{"compound": "Ge(100)-(2×1) with coadsorbed SH and H (one pair per dimer, all SH along one edge of the dimer row)", "system": "band of the Mo-Cl stretch of Cl bonded to Mo (mixed with the skeletal bend at Mo bonded to Cl, two O and S; one mode per cell) at the reacting site after the step S-H* + MoO2Cl2 → S-MoO2Cl* + HCl, 1.3 nm² cell", "method": "DFT-PBEsol", "remark": "the product may have lower forms", "harmonic wavenumber [cm-1]": 413}
{"compound": "wurtzite GaN", "space_group": "P6_3mc", "system": "B(Ga)-In(Ga) associate, charge 0, C1 symmetry, local vibrational mode: the highest of 7 found about its light atoms", "method": "RPBE at r²SCAN's lattice", "remark": "the defect has a further local mode, which wasn't calculated; may lie within the host's longitudinal optical band", "harmonic wavenumber [cm-1]": 785}
{"compound": "bare Al(111)", "system": "band of the wag of CH2 bonded to C and Ru (2 modes per cell) at the reacting site after the step Ru(dmbd)(CO)3 → Ru(dmbd)(CO)2* + CO* (dmbd = 2,3-dimethylbutadiene), 1.1 nm² cell", "method": "r²SCAN+rVV10", "remark": "such values missed their lab check in r2SCAN+rVV10; the product may have lower forms", "harmonic wavenumber (intensity-weighted mean) [cm-1]": 959, "harmonic wavenumber with D in place of H [cm-1]": 740}
{"compound": "B4 OZn", "system": "S(O)-V(Zn) associate, charge 0, Cs symmetry, local vibrational mode: the 4th highest of 4 found about its light atoms, in a phonon gap", "method": "DFT-r2SCAN", "remark": "its lab check passed, but had no case like this", "harmonic wavenumber [cm-1]": 296, "harmonic wavenumber (³⁴S in place of ³²S at the defect's S) [cm-1]": 292}